Relaxed structures from a DFT study of these cases:
- an N dangling bond (backed by two Ga and one Al) with added F near the interface of Si3N4 on the polar faces of Al0.25Ga0.75N
- an N dangling bond (backed by two Ga and one Al) near the interface of Si3N4 on the polar faces of Al0.25Ga0.75N

They can include metastable forms and reference structures, such as a clean host or a free molecule. Learned potentials proposed many of the starting structures, and made any amorphous part.

A periodic cell (Al20FGa55H20N146Si50, charge +2), relaxed in r2SCAN:
292
Lattice="11.4786 0 0 -0.4415 11.4701 0 -0.3003 -0.2072 23.7841" pbc="T T T"
N 10.259 1.242 0.462
N 0.118 6.652 0.52
N 9.232 4.444 0.683
N 6.119 5.024 0.735
N 7.061 2.005 0.775
N 3.904 2.698 0.819
N 2.185 8.93 0.839
N 10.607 9.709 0.793
N 7.394 10.47 0.803
N 0.817 3.544 0.854
N 3.163 5.815 0.929
N 8.357 7.407 0.906
N 1.702 0.442 0.953
N 4.428 11.193 0.967
N 5.358 8.032 1.081
Al 9.266 10.998 1.213
Ga 8.804 2.544 1.262
Ga 10.209 7.878 1.317
Al 0.461 1.694 1.369
Ga 5.748 3.195 1.421
Ga 11.015 4.901 1.407
Ga 7.872 5.598 1.434
Ga 1.862 7.072 1.374
Al 0.886 10.214 1.411
Ga 3.395 0.927 1.524
Ga 2.644 4.108 1.458
Al 4.807 6.231 1.502
Ga 3.942 9.375 1.485
Ga 6.634 0.368 1.579
Ga 7.118 8.693 1.613
N 9.222 10.948 3.149
N 0.39 1.766 3.275
N 8.825 2.544 3.256
N 11.007 4.867 3.311
N 10.143 7.857 3.273
N 0.894 10.096 3.319
N 3.521 0.978 3.44
N 5.701 3.337 3.365
N 2.619 4.068 3.401
N 7.856 5.569 3.355
N 4.859 6.333 3.4
N 1.781 7.128 3.364
N 3.946 9.334 3.417
N 6.591 0.244 3.467
N 7.008 8.652 3.488
Ga 10.123 1.252 3.926
Al 3.071 5.841 3.948
Ga 10.571 9.67 3.904
Ga 1.708 0.459 3.95
Ga 7.046 2.061 3.994
Ga 3.939 2.779 4.024
Ga 0.841 3.532 3.972
Ga 9.243 4.314 3.957
Al 6.129 5.071 3.998
Ga 0.01 6.631 3.992
Ga 8.385 7.352 3.991
Al 5.256 8.094 4.031
Al 2.173 8.873 3.997
Ga 7.51 10.462 4.028
Ga 4.38 11.158 4.064
N 1.714 0.477 5.909
N 10.116 1.239 5.88
N 7.014 1.986 5.939
N 0.798 3.561 5.922
N 9.277 4.319 5.901
N 6.135 5.059 5.873
N 3.019 5.86 5.861
N -0.007 6.58 5.937
N 8.363 7.374 5.916
N 5.219 8.148 5.901
N 2.189 8.872 5.896
N 10.554 9.674 5.86
N 3.922 2.773 5.954
N 7.454 10.474 5.955
N 4.394 11.146 6.004
Ga 8.794 2.518 6.529
Ga 2.588 4.069 6.539
Al 11.005 4.823 6.524
Ga 7.901 5.574 6.512
Ga 4.797 6.337 6.527
Al 1.741 7.116 6.498
Ga 10.138 7.897 6.533
Ga 7.004 8.656 6.521
Al 3.916 9.382 6.536
Al 6.571 0.233 6.553
Ga 3.474 0.981 6.578
Ga 0.401 1.755 6.563
Ga 5.692 3.283 6.566
Ga 0.849 10.16 6.553
Ga 9.244 10.935 6.562
N 10.999 4.81 8.418
N 7.839 5.574 8.44
N 1.732 7.115 8.383
N 3.933 9.348 8.422
N 6.549 0.231 8.45
N 3.435 1.018 8.54
N 0.426 1.716 8.535
N 8.771 2.518 8.467
N 5.644 3.302 8.514
N 2.619 4.023 8.494
N 4.838 6.335 8.481
N 10.115 7.933 8.472
N 6.959 8.641 8.456
N 0.856 10.21 8.529
N 9.228 10.932 8.506
Ga 9.207 4.331 9.035
Ga -0.036 6.623 9.028
Ga 8.327 7.379 9.026
Al 5.234 8.11 9.033
Ga 10.098 1.251 9.122
Ga 6.992 2.01 9.108
Al 3.908 2.776 9.108
Ga 0.844 3.535 9.132
Al 6.119 5.055 9.058
Ga 3.028 5.835 9.084
Ga 2.163 8.874 9.113
Ga 7.441 10.423 9.09
Ga 4.323 11.15 9.071
Al 1.728 0.472 9.173
Ga 10.57 9.707 9.2
N 6.125 5.027 10.947
N 8.339 7.404 10.935
N 5.214 8.115 10.917
N 3.903 2.783 11.013
N 9.18 4.331 10.956
N 2.96 5.86 11.028
N -0.036 6.661 10.95
N 7.434 10.424 11.048
N 4.266 11.067 11.02
N 1.702 0.477 11.119
N 10.067 1.309 11.066
N 7.032 1.984 11.082
N 0.805 3.51 11.129
N 2.179 8.819 11.079
N 10.559 9.771 11.221
Ga 10.951 4.883 11.519
Ga 4.779 6.305 11.537
Ga 6.474 0.164 11.614
Al 8.778 2.595 11.575
Ga 5.677 3.257 11.631
Ga 7.852 5.646 11.588
Ga 10.085 7.922 11.622
Ga 6.981 8.618 11.573
Al 3.926 9.282 11.607
Ga 3.499 0.992 11.674
Al 0.346 1.726 11.658
Al 1.655 7.081 11.656
Ga 2.585 4.079 11.754
Ga 9.123 11.038 11.76
Ga 0.942 10.126 11.857
H 0.21 1.515 13.234
H 3.933 1.2 13.333
N 6.056 -0.075 13.443
N 8.903 2.965 13.38
N 10.752 5.211 13.444
N 4.982 6.16 13.435
N 8.036 5.805 13.514
N 1.358 7.15 13.525
N 9.957 7.841 13.526
N 6.961 8.341 13.473
N 2.913 4.29 13.628
N 4.039 8.708 13.559
N 5.546 3.184 13.701
N 8.954 0.006 13.82
N 1.57 9.836 13.798
H -0.057 4.542 13.855
Si 9.102 4.587 13.929
H 4.223 9.653 13.938
H 6.513 3.417 13.953
Si 8.353 7.449 14.037
Si 4.516 4.699 14.144
Si -0.248 6.841 14.099
Si 5.48 7.655 14.05
H 0.388 2.648 14.242
Si 2.365 8.326 14.273
Si 5.47 1.309 14.356
H 9.271 10.99 14.354
Si 8.761 1.729 14.535
Si 6.901 11.182 14.54
N 0.511 3.366 14.974
N 7.172 1.403 15.114
Si 2.138 3.875 15.078
Si 0.843 10.596 15.067
N 1.466 0.797 15.368
N 10.612 10.645 15.475
N 9.158 4.322 15.597
N 3.355 2.716 15.66
N 4.596 0.463 15.796
N 10.015 1.83 15.757
N 5.693 7.686 15.775
N 8.401 7.886 15.768
N 4.644 4.885 15.866
N -0.419 6.756 15.851
N 6.567 10.255 15.942
Si 10.567 3.441 15.989
N 2.772 7.945 15.955
Si -0.18 0.797 16.087
Si 2.972 1.163 16.111
H 9.008 5.108 16.214
N 1.914 5.173 16.259
Si 6.994 8.64 16.408
H 6.581 2.185 16.614
Si 4.587 3.38 16.678
Si 9.776 7.556 16.723
Si 4.342 7.869 16.728
N 1.206 9.967 16.695
Si 5.124 10.847 16.818
Si 3.409 5.344 17.029
Si 0.458 5.691 16.968
Si -0.443 10.177 17.088
N 5.932 2.594 17.323
Si 2.435 9.057 17.311
N 4.148 9.517 17.32
N 11.035 4.158 17.445
N 10.203 8.913 17.73
N -0.228 0.283 17.827
N 2.522 1.27 17.765
H 6.778 6.109 17.778
N 9.389 6.418 17.933
N 4.044 6.63 17.93
H 1.667 0.766 17.988
N 3.602 3.917 18.021
H 8.947 2.107 18.171
N 6.934 8.843 18.183
N 6.454 0.119 18.304
N 0.587 6.659 18.391
Si 2.815 2.614 18.743
Si 7.938 6.024 18.68
Si 5.983 1.71 18.779
N 9.609 2.18 18.947
Si 10.062 3.858 18.896
N 2.025 8.698 19.007
Si 7.12 10.412 18.98
N 8.4 4.474 19.222
Si 10.587 6.434 19.195
Si 10.306 0.661 19.281
Si 10.04 9.268 19.404
N 8.831 10.661 19.416
Si 4.261 6.117 19.616
N 4.25 1.933 19.659
Si 1.583 7.201 19.72
Si 6.468 8.094 19.721
N 1.588 3.009 19.892
N 10.997 4.89 19.921
Si 1.744 10.186 19.88
N 5.448 4.794 19.976
N 3.568 10.444 19.964
N 2.563 5.795 20.065
N 9.984 7.739 20.122
N 0.008 9.968 20.107
N 6.581 2.498 20.18
N 7.541 6.875 20.182
N 4.861 7.694 20.169
Si 7.186 4.097 20.326
N 2.117 0.368 20.414
Si 1.221 4.626 20.454
N 6.411 9.738 20.519
Si 3.792 0.507 20.628
Si 5.013 3.23 20.572
Si 4.498 9.268 20.802
H -0.292 10.692 20.765
Si 1.141 1.622 20.932
N 10.997 0.989 20.96
Si 8.838 7.357 21.319
H 0.25 8.242 21.319
N 0.775 7.371 21.369
Si 7.569 10.126 21.891
N 8.488 0.354 22.01
N 7.404 4.314 22.054
N 8.512 8.786 22.135
N 4.553 3.477 22.191
N 0.873 4.828 22.169
H 5.374 5.942 22.208
N 9.638 6.018 22.201
N 4.203 0.802 22.271
Si 9.897 1.323 22.38
N 1.72 2.251 22.433
N 10.198 3.078 22.393
N 3.995 9.429 22.363
H 7.715 0.799 22.52
Si -0.066 6.244 22.492
Si 9.027 4.418 22.701
Si 5.778 4.673 22.771
Si 3.475 2.301 22.902
Si 0.458 3.373 22.924
Si 4.348 10.859 23.073
H 5.939 9.282 23.204
N 6.37 10.21 23.25
F 5.355 7.568 23.437
H 2.006 8.716 23.605
H 10.281 9.443 23.553
H 7.983 7.345 23.681

A periodic cell (Al20FGa55H20N146Si50, charge +1, net moment 1 μB), relaxed in r2SCAN:
292
Lattice="11.4786 0 0 -0.4415 11.4701 0 -0.3003 -0.2072 23.7841" pbc="T T T"
H 7.195 10.325 0.031
N 10.203 1.183 0.474
N 0.054 6.604 0.526
N 9.18 4.389 0.684
N 6.068 4.995 0.736
N 6.998 1.958 0.767
N 3.852 2.675 0.802
N 0.756 3.493 0.839
N 2.124 8.879 0.847
N 10.558 9.659 0.812
N 4.295 11.083 0.796
N 1.634 0.395 0.945
N 3.094 5.768 0.94
N 8.294 7.345 0.895
N 5.198 8.014 1.029
N 7.459 10.412 1.003
Ga 8.747 2.479 1.247
Ga 10.14 7.832 1.314
Al 9.247 10.95 1.304
Ga 6.535 0.271 1.447
Al 0.403 1.656 1.361
Ga 5.695 3.157 1.399
Ga 2.581 4.06 1.447
Ga 10.962 4.852 1.4
Ga 7.824 5.548 1.428
Ga 1.797 7.026 1.374
Al 0.831 10.167 1.413
Ga 3.345 0.882 1.461
Al 4.743 6.199 1.482
Ga 7.008 8.621 1.531
Ga 3.857 9.353 1.547
N 8.787 2.5 3.249
N 9.22 10.922 3.222
N 0.354 1.738 3.272
N 5.66 3.305 3.35
N 10.966 4.83 3.308
N 10.097 7.825 3.276
N 0.855 10.062 3.323
N 6.521 0.198 3.382
N 3.484 0.945 3.394
N 2.576 4.035 3.396
N 7.816 5.53 3.351
N 4.817 6.305 3.386
N 1.735 7.098 3.37
N 6.935 8.596 3.436
N 3.887 9.318 3.454
Ga 1.676 0.43 3.931
Ga 10.093 1.226 3.942
Ga 6.999 2.004 3.942
Ga 9.2 4.274 3.945
Al 3.031 5.809 3.933
Ga 10.539 9.634 3.925
Ga 3.901 2.743 3.997
Ga 0.803 3.501 3.967
Al 6.088 5.038 3.981
Ga -0.037 6.597 3.987
Ga 8.328 7.325 3.966
Al 5.209 8.063 4.024
Al 2.123 8.843 4.01
Ga 7.451 10.421 3.968
Ga 4.34 11.142 4.055
N 1.691 0.453 5.898
N 10.094 1.221 5.893
N 6.987 1.953 5.906
N 3.895 2.745 5.935
N 0.773 3.536 5.919
N 9.25 4.294 5.894
N 6.106 5.034 5.861
N 2.993 5.835 5.852
N -0.035 6.553 5.936
N 8.332 7.354 5.9
N 5.189 8.123 5.897
N 2.158 8.846 5.905
N 10.532 9.645 5.876
N 7.419 10.448 5.917
N 4.367 11.127 5.997
Al 6.548 0.208 6.536
Ga 8.762 2.495 6.514
Ga 5.669 3.253 6.54
Ga 2.565 4.044 6.526
Al 10.98 4.797 6.519
Ga 7.874 5.553 6.495
Ga 4.772 6.312 6.518
Al 1.715 7.09 6.494
Ga 10.109 7.868 6.528
Ga 6.977 8.637 6.503
Al 3.889 9.361 6.528
Ga 9.209 10.91 6.541
Ga 3.449 0.96 6.572
Ga 0.382 1.731 6.562
Ga 0.825 10.14 6.556
N 6.538 0.217 8.438
N 10.99 4.793 8.414
N 7.829 5.558 8.428
N 1.722 7.099 8.38
N 6.948 8.628 8.444
N 3.921 9.334 8.416
N 3.422 1.004 8.534
N 0.418 1.7 8.533
N 8.758 2.505 8.456
N 5.632 3.285 8.495
N 2.609 4.007 8.484
N 4.828 6.32 8.475
N 10.105 7.913 8.469
N 0.846 10.196 8.529
N 9.213 10.916 8.492
Ga 9.198 4.317 9.027
Al 6.11 5.038 9.044
Ga -0.042 6.606 9.025
Ga 8.316 7.363 9.016
Al 5.225 8.098 9.024
Ga 10.088 1.237 9.11
Ga 6.982 1.999 9.095
Al 3.899 2.761 9.101
Ga 0.837 3.52 9.128
Ga 3.019 5.819 9.079
Ga 2.153 8.859 9.113
Ga 7.431 10.41 9.081
Ga 4.311 11.137 9.067
Al 1.719 0.457 9.178
Ga 10.559 9.694 9.19
N 6.132 5.017 10.935
N -0.019 6.654 10.948
N 8.344 7.394 10.926
N 5.218 8.111 10.909
N 3.904 2.777 11.003
N 9.19 4.327 10.95
N 2.966 5.855 11.023
N 7.437 10.421 11.042
N 4.268 11.062 11.013
N 1.7 0.467 11.116
N 10.07 1.304 11.055
N 7.04 1.987 11.069
N 0.812 3.505 11.127
N 2.182 8.815 11.08
N 10.562 9.764 11.212
Ga 10.963 4.879 11.52
Ga 4.786 6.298 11.523
Ga 6.476 0.169 11.594
Al 8.788 2.592 11.573
Ga 5.676 3.249 11.619
Ga 7.859 5.636 11.585
Ga 10.098 7.912 11.606
Ga 6.99 8.612 11.564
Al 3.929 9.279 11.605
Ga 3.494 0.985 11.7
Al 0.351 1.719 11.656
Al 1.671 7.079 11.668
Ga 2.596 4.073 11.757
Ga 9.134 11.033 11.752
Ga 0.947 10.122 11.87
H 0.216 1.527 13.234
H 3.863 1.181 13.304
N 6.097 -0.013 13.428
N 8.949 2.968 13.377
N 10.788 5.219 13.447
N 5.012 6.162 13.413
N 8.069 5.799 13.507
N 1.396 7.155 13.542
N 9.992 7.838 13.505
N 6.989 8.331 13.462
N 2.934 4.315 13.627
N 4.057 8.716 13.559
N 5.571 3.188 13.707
N 9.012 0.011 13.813
N 1.583 9.833 13.818
H 6.541 3.438 13.932
H -0.021 4.55 13.858
Si 9.144 4.589 13.931
H 4.247 9.655 13.945
Si 8.394 7.445 14.021
Si 5.495 7.659 14.034
Si 4.535 4.719 14.147
Si -0.212 6.855 14.108
H 0.444 2.664 14.264
Si 2.385 8.34 14.315
Si 5.563 1.353 14.387
H 9.318 10.987 14.355
Si 8.836 1.738 14.543
Si 6.949 11.207 14.51
N 0.556 3.392 14.985
N 7.244 1.422 15.116
Si 2.172 3.921 15.094
Si 0.894 10.6 15.106
N 1.52 0.809 15.352
N 10.667 10.652 15.526
N 9.206 4.333 15.599
N 3.388 2.761 15.662
N 5.698 7.702 15.748
N 8.461 7.895 15.738
N 4.656 0.511 15.776
N 10.083 1.844 15.766
N 4.667 4.934 15.864
N -0.373 6.804 15.861
N 6.598 10.261 15.877
Si 10.621 3.464 16.006
N 2.796 8.005 16.011
Si -0.108 0.812 16.117
Si 3.021 1.199 16.092
H 9.064 5.131 16.204
N 1.946 5.229 16.268
Si 7.03 8.64 16.321
H 6.624 2.268 16.62
Si 4.607 3.433 16.688
Si 9.825 7.606 16.744
Si 4.37 7.927 16.739
N 1.276 10.01 16.747
Si 5.195 10.891 16.799
Si 3.444 5.411 17.043
Si 0.496 5.75 16.997
Si -0.371 10.206 17.147
N 5.962 2.655 17.32
N 4.208 9.575 17.342
N 11.085 4.199 17.454
Si 2.492 9.141 17.451
N 2.589 1.323 17.737
H 6.866 6.06 17.66
N 10.293 8.932 17.797
N -0.14 0.322 17.852
N 9.456 6.445 17.935
N 3.616 3.977 18.014
N 4.084 6.691 17.961
N 7.013 8.823 18.041
H 1.925 0.651 18.094
N 6.584 0.18 18.21
H 8.937 2.14 18.243
N 0.634 6.733 18.431
Si 7.985 6.014 18.617
Si 2.839 2.665 18.725
Si 6.035 1.741 18.764
Si 7.262 10.409 18.833
Si 10.101 3.886 18.901
N 9.666 2.207 18.954
N 8.435 4.478 19.204
Si 10.617 6.487 19.239
N 2.115 8.8 19.192
Si 10.364 0.685 19.27
N 8.93 10.696 19.351
Si 10.098 9.298 19.492
N 4.278 2.02 19.621
Si 6.513 8.102 19.589
Si 4.3 6.203 19.671
Si 1.63 7.233 19.783
N 1.616 2.999 19.899
N -0.444 4.922 19.919
N 4.137 10.705 19.887
N 5.467 4.849 19.991
N 2.601 5.822 20.116
N 7.53 6.84 20.085
N 6.6 2.546 20.17
N 4.927 7.781 20.205
N 9.93 7.758 20.173
N 6.623 9.695 20.249
Si 7.192 4.158 20.311
N 2.2 0.313 20.354
N -0.009 9.898 20.414
Si 1.761 10.034 20.413
Si 1.245 4.624 20.478
Si 3.877 0.588 20.554
Si 5.027 3.281 20.567
Si 1.186 1.56 20.915
Si 4.723 9.419 20.861
N 11.014 0.96 20.966
H -0.357 10.695 20.956
Si 8.731 7.349 21.325
N 0.732 7.323 21.395
H 0.198 8.192 21.36
N 3.049 9.706 21.71
Si 7.265 10.046 21.819
N 8.381 0.24 22.038
N 7.368 4.333 22.051
N 4.14 0.89 22.23
N 4.511 3.537 22.175
N 0.829 4.784 22.183
N 9.585 5.989 22.194
N 8.233 8.705 22.196
H 5.42 6.037 22.294
N 5.528 10.072 22.339
H 7.594 0.781 22.421
Si 9.819 1.238 22.379
N 1.68 2.226 22.425
N 10.123 3.016 22.383
Si -0.124 6.198 22.49
Si 8.981 4.384 22.702
Si 5.748 4.703 22.767
Si 4.049 10.784 22.844
Si 3.435 2.327 22.873
Si 0.392 3.314 22.902
F 4.689 7.734 23.362
H 1.931 8.668 23.611
H 10.209 9.43 23.571
H 7.939 7.312 23.668

A periodic cell (Al20FGa55H20N146Si50), relaxed in r2SCAN:
292
Lattice="11.4786 0 0 -0.4415 11.4701 0 -0.3003 -0.2072 23.7841" pbc="T T T"
H 7.245 10.324 -0.002
N 10.203 1.196 0.467
N 0.05 6.625 0.535
N 9.183 4.402 0.672
N 6.996 1.973 0.78
N 3.839 2.708 0.827
N 0.756 3.513 0.833
N 6.095 5.018 0.76
N 2.129 8.891 0.837
N 10.562 9.673 0.806
N 4.312 11.065 0.767
N 1.64 0.408 0.938
N 3.097 5.787 0.949
N 8.303 7.361 0.898
N 5.209 8.03 1.011
N 7.466 10.419 0.981
Ga 8.749 2.491 1.23
Al 0.407 1.671 1.346
Ga 10.144 7.848 1.315
Al 9.25 10.964 1.292
Ga 6.537 0.273 1.417
Ga 3.364 0.889 1.423
Ga 5.693 3.178 1.391
Ga 10.958 4.865 1.392
Ga 7.84 5.562 1.435
Ga 1.796 7.04 1.371
Al 0.836 10.18 1.4
Ga 2.577 4.078 1.454
Al 4.755 6.213 1.468
Ga 7.012 8.635 1.523
Ga 3.866 9.36 1.536
N 8.794 2.508 3.243
N 9.224 10.928 3.215
N 0.36 1.746 3.263
N 10.969 4.837 3.304
N 10.101 7.834 3.278
N 0.86 10.067 3.313
N 6.527 0.199 3.365
N 3.493 0.947 3.374
N 5.664 3.313 3.351
N 2.577 4.045 3.402
N 7.827 5.538 3.359
N 4.826 6.316 3.378
N 1.738 7.106 3.369
N 6.943 8.603 3.431
N 3.891 9.321 3.447
Ga 1.686 0.437 3.911
Ga 10.099 1.232 3.931
Ga 7.002 2.006 3.923
Ga 9.206 4.277 3.943
Al 3.038 5.818 3.925
Ga 10.545 9.642 3.918
Ga 3.905 2.745 3.983
Ga 0.805 3.507 3.961
Al 6.094 5.044 3.974
Ga -0.033 6.601 3.983
Ga 8.333 7.333 3.966
Al 5.215 8.07 4.016
Al 2.128 8.848 4.003
Ga 7.455 10.428 3.959
Ga 4.346 11.147 4.041
N 3 5.835 5.848
N 1.697 0.451 5.885
N 10.1 1.218 5.884
N 6.992 1.949 5.895
N 3.899 2.742 5.925
N 0.777 3.535 5.915
N 9.256 4.292 5.893
N 6.111 5.033 5.856
N -0.029 6.55 5.935
N 8.338 7.352 5.902
N 5.195 8.121 5.891
N 2.163 8.844 5.9
N 10.537 9.643 5.87
N 7.424 10.446 5.911
N 4.372 11.124 5.987
Al 6.552 0.206 6.528
Ga 8.766 2.49 6.506
Ga 5.673 3.249 6.531
Ga 2.572 4.041 6.52
Al 10.986 4.793 6.517
Ga 7.879 5.549 6.492
Ga 4.777 6.309 6.516
Al 1.722 7.086 6.491
Ga 10.116 7.866 6.524
Ga 6.981 8.635 6.501
Al 3.895 9.358 6.521
Ga 0.831 10.139 6.547
Ga 9.214 10.907 6.535
Ga 3.455 0.957 6.562
Ga 0.387 1.728 6.552
N 6.543 0.207 8.431
N 8.764 2.494 8.448
N 10.997 4.782 8.412
N 7.833 5.545 8.427
N 1.731 7.087 8.378
N 6.951 8.617 8.443
N 3.927 9.32 8.409
N 3.427 0.993 8.523
N 0.423 1.691 8.523
N 5.637 3.275 8.487
N 2.617 3.997 8.48
N 4.833 6.306 8.472
N 10.112 7.903 8.466
N 0.851 10.184 8.518
N 9.217 10.906 8.486
Ga 9.206 4.303 9.024
Al 6.113 5.024 9.047
Ga -0.034 6.594 9.023
Ga 8.321 7.351 9.011
Al 5.228 8.082 9.026
Ga 10.093 1.227 9.105
Ga 6.987 1.99 9.089
Al 3.904 2.748 9.101
Ga 0.847 3.508 9.129
Ga 3.026 5.805 9.087
Ga 2.159 8.849 9.109
Ga 7.434 10.4 9.081
Ga 4.315 11.126 9.062
Al 1.723 0.445 9.167
Ga 10.564 9.685 9.186
N 9.201 4.305 10.946
N 6.136 4.993 10.939
N -0.009 6.634 10.944
N 8.351 7.372 10.918
N 5.218 8.079 10.911
N 10.076 1.287 11.049
N 3.91 2.756 10.999
N 2.972 5.833 11.033
N 7.438 10.403 11.041
N 4.27 11.041 11.001
N 1.693 0.446 11.091
N 7.047 1.973 11.058
N 0.825 3.487 11.128
N 2.187 8.798 11.075
N 10.565 9.746 11.204
Ga 10.974 4.859 11.523
Ga 6.472 0.16 11.585
Al 8.794 2.571 11.575
Ga 5.677 3.221 11.628
Ga 7.868 5.612 11.579
Ga 4.791 6.265 11.552
Ga 10.106 7.892 11.598
Ga 6.991 8.588 11.558
Al 3.936 9.26 11.603
Ga 3.482 0.96 11.709
Al 0.358 1.699 11.651
Al 1.677 7.062 11.672
Ga 2.612 4.049 11.78
Ga 9.138 11.017 11.754
Ga 0.951 10.108 11.865
H 0.233 1.502 13.228
H 3.724 1.115 13.285
N 6.103 0.003 13.416
N 8.952 2.938 13.381
N 10.802 5.194 13.448
N 5.016 6.104 13.448
N 6.989 8.275 13.444
N 8.083 5.763 13.493
N 1.404 7.144 13.543
N 10.002 7.81 13.489
N 4.067 8.687 13.551
N 5.586 3.136 13.721
N 2.962 4.27 13.652
N 9.033 -0.011 13.796
N 1.584 9.824 13.808
H 6.559 3.387 13.935
H -0.007 4.527 13.867
Si 9.157 4.558 13.931
H 4.27 9.621 13.946
Si 8.405 7.408 14.001
Si 5.498 7.612 14.038
Si -0.204 6.834 14.112
Si 4.565 4.651 14.207
H 0.455 2.645 14.29
Si 2.393 8.336 14.312
H 9.332 10.963 14.348
Si 5.617 1.337 14.444
Si 6.968 11.176 14.477
Si 8.851 1.714 14.561
N 0.562 3.384 14.999
N 7.272 1.378 15.139
Si 2.183 3.893 15.116
Si 0.907 10.599 15.102
N 1.537 0.801 15.368
N 10.681 10.643 15.525
N 9.212 4.314 15.599
N 3.382 2.733 15.701
N 5.699 7.647 15.749
N 8.476 7.849 15.707
N 4.669 0.458 15.764
N 10.106 1.831 15.763
N 6.598 10.168 15.778
N 4.72 4.832 15.938
N -0.372 6.786 15.864
Si 10.627 3.452 16.024
N 2.817 8.039 16.001
Si -0.088 0.803 16.129
Si 3.034 1.173 16.137
H 9.05 5.107 16.206
N 1.962 5.248 16.241
Si 7.047 8.581 16.288
Si 9.816 7.579 16.744
Si 4.382 7.921 16.743
N 1.297 10.018 16.743
Si 4.551 3.341 16.832
Si 5.28 10.857 16.77
H 6.44 2.065 16.912
Si 3.455 5.39 17.05
Si 0.512 5.747 17
Si -0.354 10.193 17.145
Si 2.52 9.159 17.446
N 4.256 9.569 17.377
N 11.086 4.205 17.464
N 5.713 2.364 17.569
H 6.824 6.04 17.689
N 2.604 1.35 17.784
N 10.313 8.911 17.787
N -0.132 0.311 17.854
N 9.411 6.429 17.938
N 4.066 6.697 17.948
N 6.872 0.116 18.018
N 3.505 3.999 18.048
N 7.1 8.761 17.999
H 2.05 0.611 18.19
N 0.619 6.741 18.438
H 8.764 2.133 18.491
Si 7.94 5.986 18.646
Si 7.39 10.354 18.722
Si 2.68 2.73 18.788
Si 10.076 3.881 18.904
Si 5.934 1.272 18.994
N 9.657 2.2 18.974
N 8.369 4.421 19.19
Si 10.58 6.507 19.22
N 2.119 8.844 19.182
Si 10.376 0.679 19.27
N 8.994 10.666 19.352
Si 10.126 9.292 19.491
Si 6.516 8.122 19.566
Si 4.291 6.278 19.674
N 4.988 -0.056 19.786
N 1.302 3.026 19.814
Si 1.62 7.264 19.79
N 10.941 4.974 19.931
N 3.809 2.305 19.985
N 5.441 4.895 20.005
N 2.578 5.856 20.125
N 7.513 6.859 20.098
N 4.909 7.926 20.116
N 6.408 2.468 20.218
N 9.916 7.767 20.166
N 6.659 9.752 20.16
Si 7.126 4.031 20.286
N 2.152 0.317 20.355
N -0.011 9.884 20.446
Si 1.735 10.062 20.425
Si 1.138 4.652 20.465
Si 3.786 0.737 20.644
Si 4.905 3.366 20.601
Si 4.807 9.75 20.646
Si 1.14 1.595 20.9
N 11.002 0.934 20.99
H -0.372 10.696 20.963
Si 8.708 7.379 21.317
N 0.719 7.367 21.413
H 0.178 8.232 21.37
N 3.162 9.889 21.51
Si 7.281 10.11 21.755
N 8.39 0.296 21.992
N 7.373 4.286 22.027
N 0.788 4.828 22.181
N 9.557 6.029 22.213
N 8.23 8.761 22.165
N 5.564 10.222 22.228
H 7.578 0.842 22.304
N 4.076 0.938 22.327
N 4.525 3.638 22.262
H 5.545 6.104 22.345
Si 9.824 1.259 22.359
N 1.678 2.295 22.389
N 10.128 3.035 22.373
Si -0.151 6.24 22.494
Si 8.974 4.398 22.678
Si 5.789 4.734 22.783
Si 4.069 10.825 22.797
Si 3.434 2.41 22.886
Si 0.384 3.348 22.891
F 4.716 7.852 23.342
H 1.933 8.664 23.602
H 10.205 9.441 23.565
H 7.947 7.306 23.67
